First-principles data

According to HSE06 on r2SCAN+rVV10 geometries, free-standing GeO2 in the rutile structure (P42/mnm, (110) slab, thickness = 2 cation layers) (bare) (remark: not checked against measurements) has a surface energy per unit area (mean of both faces) of 0.82 J m-2, an energy relative to bulk rutile (P42/mnm) of 456.7 meV per cation and a magnitude of the vacuum-level offset between the two faces of 0.00 eV. According to LDA on r2SCAN+rVV10 geometries, a substrate-free Hf0.5Zr0.5O2 film 6 cation layers thick, cut parallel to the (110) plane of the tetragonal P42/nmc crystal (indexed on a 3.6 × 3.6 × 5.2 Å cell, Hf and Zr in alternate planes, with 1 × (O added as a peroxide) on each face per 26 Å² cell) (remark: not checked against measurements; it may have no barrier to the lower form; only metastable) has a surface energy per unit area (mean of both faces, relative to the crystal and free O2 at 0 K) of 1.83 J m-2, an energy with respect to the bulk monoclinic (P21/c) phase and isolated O2 at 0 K of 584.6 meV per cation, a peroxide formation energy per added O, referenced to the clean slab and O2 (negative = exothermic) of -0.583 eV and a magnitude of the vacuum-level offset between the two faces of 0.07 eV. At the one-shot HSE06 on r2SCAN+rVV10 orbitals and geometries level, a free-standing ZrO2 slab (parent phase: monoclinic P21/c, orientation: (001), cation layers: 12) (bare) (remark: not checked against measurements) shows a surface energy per unit area (mean of both faces) of 1.48 J m-2 and an E_rel (reference: bulk monoclinic P21/c) of 206.2 meV per cation. According to LDA on r2SCAN+rVV10 geometries, a free-standing (110) film of 5 cation layers cut from polar orthorhombic (Pmn21) HfO2 (indexed on a 3.4 × 5.1 × 3.8 Å cell, at -1.5% biaxial strain, bare) (remark: not checked against measurements) has a surface energy per unit area (mean of both faces, relative to the equally strained crystal) of 1.49 J m-2, a formation energy from unstrained monoclinic (P21/c) bulk of 522.4 meV per cation, an E_rel of the parent bulk at equal strain (ref. unstrained bulk m-phase, P21/c) of 102.9 meV per cation and a magnitude of the vacuum-level offset between the two faces of 0.00 eV. At the one-shot HSE06 on r2SCAN+rVV10 orbitals and geometries level, a cubic MgO (210) slab model (rock salt, Fm-3m, 14 cation layers, no substrate) (bare) (remark: not checked against measurements) shows a surface energy per unit area (mean of both faces) of 1.74 J m-2 and an energy relative to the bulk rock salt (Fm-3m) phase of 303.9 meV per cation. At the PBEsol on r2SCAN+rVV10 geometries level, a cubic AlN (100) slab model (rock salt, Fm-3m, 9 cation layers, no substrate) (bare) (remark: not checked against measurements) shows a surface energy per unit area (mean of both faces) of 1.51 J m-2, a total energy with respect to the bulk wurtzite structure (space group P63mc) of 377.2 meV per cation, an energy of the crystal that it was cut from relative to the bulk wurtzite (P63mc) phase of 207.2 meV per cation and a magnitude of the vacuum-level offset between the two faces of 0.00 eV. According to one-shot HSE06 on r2SCAN+rVV10 orbitals and geometries, a free-standing (100) film of 3 cation layers cut from body-centred tetragonal (P42/mnm) ZnO (indexed on a 5.5 × 5.5 × 3.3 Å cell, bare) (remark: not checked against measurements) has a surface energy per unit area (mean of both faces) of 0.66 J m-2, a total energy with respect to the bulk wurtzite structure (space group P63mc) of 296.6 meV per cation and an energy of the crystal that it was cut from relative to the bulk wurtzite (P63mc) phase of 50.7 meV per cation. At the r2SCAN on r2SCAN+rVV10 geometries level, a free-standing (101) film of 4 cation layers cut from anatase (I41/amd) TiO2 (2×1 cell, with 2 × (O added as a peroxide) on each face per 39 Å² cell) (remark: not checked against measurements) shows a surface energy per unit area (mean of both faces, relative to the crystal and free O2 at 0 K) of 1.29 J m-2, a peroxide formation energy per added O, referenced to the clean slab and O2 (negative = exothermic) of 0.754 eV and a magnitude of the vacuum-level offset between the two faces of 0.01 eV. At the rev-vdW-DF2 level, the (11-21) surface of Ni2Al3 (P-3m1) (outer planes as cut: Al/Al/Ni/Al at depths of 0.0/0.6/0.9/1.2 Å, axes: 4.0 × 4.0 × 4.9 Å) (remark: not checked against measurements) shows a surface energy per unit area (at mid-range chemical potentials) of 1.85 J m-2, a surface energy per unit area (Al-poor limit) of 1.95 J m-2 and a surface energy per unit area (Al-rich limit) of 1.76 J m-2. According to HSE06 on r2SCAN+rVV10 geometries, the 5-cation-layer free-standing (001) slab of C2/m θ-Al2O3 (indexed on a 11.8 × 2.9 × 5.6 Å cell, bare) (remark: not checked against measurements) has a surface energy per unit area (mean of both faces) of 1.97 J m-2, an energy relative to the bulk α (corundum, R-3c) phase of 465.4 meV per cation, an energy of the crystal that it was cut from relative to the bulk α (corundum, R-3c) phase of 44.9 meV per cation and a magnitude of the vacuum-level offset between the two faces of 0.34 eV. According to PBEsol on r2SCAN+rVV10 geometries, a substrate-free cubic CeO2 film (Fm-3m fluorite phase, (111) orientation, 5 cation layers) (with 1 × (O replaced by 2 F) on each face per 51 Å² cell) (remark: not checked against measurements) has a surface energy per unit area (mean of both faces, relative to the crystal and free HF and H2O at 0 K) of 0.35 J m-2, an energy relative to the bulk cubic (fluorite, Fm-3m) phase and free HF and H2O at 0 K of 111.0 meV per cation, an E(products) − E(reactants) per O replaced by 2 F when the clean slab reacts with HF and liberates H2O of -1.522 eV and a magnitude of the vacuum-level offset between the two faces of 0.00 eV. According to optB88-vdW//rev-vdW-DF2, a tetragonal vanadium trialuminide(103) slab (I4/mmm) (outer planes as cut: Al/V/Al/Al at depths of 0.0/0.6/1.1/1.7 Å, axes: 3.8 × 3.8 × 8.3 Å) (remark: not checked against measurements) has a surface energy per unit area (at mid-range chemical potentials) of 2.31 J m-2. At the RPBE on rescaled PBEsol geometries level, the (3 3 -2) free surface of cubic elemental tantalum (Im-3m) (unreconstructed, vicinal to (110)) (remark: not checked against measurements) shows a surface energy per unit area of 2.51 J m-2.